Computed values

DyAu2Si2 (space group I4/mmm)
functional: r2SCAN
stiffness matrix element C11: 190 GPa
stiffness matrix element C12: 72.8 GPa
stiffness matrix element C13: 111 GPa
stiffness matrix element C33: 205 GPa
stiffness matrix element C44: 65.5 GPa
stiffness matrix element C66: 29.5 GPa

MgCu2Au2 (space group C2/m, No. 12)
functional: r2SCAN
stiffness matrix element C11: 186 GPa
stiffness matrix element C12: 102 GPa
stiffness matrix element C13: 97.3 GPa
stiffness matrix element C22: 153 GPa
stiffness matrix element C23: 118 GPa
stiffness matrix element C33: 163 GPa

In3SbO7 (space group Cmcm)
functional: r2SCAN
stiffness matrix element C11: 246 GPa
stiffness matrix element C12: 104 GPa
stiffness matrix element C13: 156 GPa
stiffness matrix element C22: 332 GPa
stiffness matrix element C23: 112 GPa
stiffness matrix element C33: 323 GPa

Y4PdAg (space group F-43m, No. 216)
functional: r2SCAN
stiffness matrix element C11: 95.7 GPa
stiffness matrix element C12: 42.8 GPa
stiffness matrix element C44: 25.1 GPa